Simulation summary

[DFT (r2SCAN)] As_Si at the coincidence-site interface between C54 TiSi2(001) and TiN(111) terminated by N, 1 solute per 1.38 nm², 7:19 surface-cell coincidence, twist 4.2°, TiN strain -3.1% and -3.6%, axes set so that a < b < c (remark: not checked against measurements; an idealized interface, with no sites tried inside the TiN): segregation energy from a substitutional site in bulk TiSi2 (negative if bound) (most stable site) = -0.26 eV
[DFT (r2SCAN)] Al substituting for Si at the (101) twin boundary in C54 TiSi2, substituting for Si 2.1 Å from the boundary plane, one solute atom per 0.80 nm², with a the shortest axis and c the longest (remark: not checked against measurements): segregation energy from a substitutional site in bulk TiSi2 (negative if bound) = -0.08 eV
[r²SCAN+rVV10] W in place of Si at the coincidence-lattice heterointerface of C54 TiSi2(001) and a graphene bilayer, solute coverage 1 atom/0.59 nm², coincidence of 1:4 surface cells, twist angle 0.1°, in-plane strain in graphene of -2.8% and -3.4%, axes ordered a < b < c (remark: not checked against measurements; an idealized interface, with no sites tried inside the graphene): segregation energy from a substitutional site in bulk TiSi2 (negative if bound) (most stable site) = -1.75 eV